First-principles data

- monoclinic bismuth indate (BiInO3) in No. 15, (111) face, a half layer of O termination above Bi, from the bulk band edges: HSE electron affinity 2.50 eV